* Tl9SbAs2S9 (space group P3m1): MACE-MPA-0 (machine-learned potential) volume 29.2 Å³ per atom
* L10 AgPd: PBE volume 16.6 Å³ per atom
* NaLi₂Rh₃O₆ (space group C2/m): r2SCAN volume 9.9 Å³ per atom
* GeC₇ (space group P4̄3m): AM05 volume 7.1 Å³ per atom
* Bi2P2Te2S (space group P2/m): AM05 volume 26.0 Å³ per atom
* HfZrCl₈ (space group P2): MACE-MPA-0+D3(BJ) (machine-learned potential) volume 28.1 Å³ per atom
* BaCa₂F₆ (space group Immm): PET-MAD-S 1.6 (machine-learned potential) volume 15.5 Å³ per atom
* CaZrAl₂Pb₂ (space group I4mm): PET-MAD-S 1.6 (machine-learned potential) volume 23.8 Å³ per atom
* epsilon-InSe: PET-OMAD-S+D3(BJ) (machine-learned potential) volume 27.3 Å³ per atom
* NbWS₂Se₂ (space group P6̄m2): PBE+D3(BJ) volume 19.2 Å³ per atom
* BaNbSbO6 (space group P312): PBEsol volume 15.7 Å³ per atom
* In3Ga3Al2N8 (space group Pm): MACE-MPA-0 (machine-learned potential) volume 12.8 Å³ per atom
* Ge5C7 (space group Cm): r2SCAN volume 12.3 Å³ per atom
* Zn₅S₄Se (space group R3m): Stillinger-Weber (force field) volume 20.4 Å³ per atom
* Cu₃AsSe₄ (space group Fmm2): PBE volume 23.1 Å³ per atom
* K₂NaLiAu₄S₄ (space group Imm2): PBE volume 27.5 Å³ per atom
* BiSbSeS2 (space group R3m): PBE+D3(BJ) volume 25.4 Å³ per atom
* FeRu₂Co₃Ni₆ (space group Cm): MACE-MPA-0 (machine-learned potential) volume 11.6 Å³ per atom
* Pt₂B (space group P6₃/mmc): MACE-MPA-0 (machine-learned potential) volume 13.2 Å³ per atom
* Ga₂Te₅ (space group I4/m): PBE volume 33.3 Å³ per atom
* TiIrSi2 (space group Pmc21): PET-OMAD-S (machine-learned potential) volume 13.9 Å³ per atom
* Al₃GaAs₄ (space group P4̄3m): PBE volume 23.6 Å³ per atom
* Li₂Sb₂Se₃S (space group Pm): PBE volume 24.2 Å³ per atom
* Sn₄Se₅S₃ (space group Cm): r²SCAN+D3(BJ)-ATM volume 25.4 Å³ per atom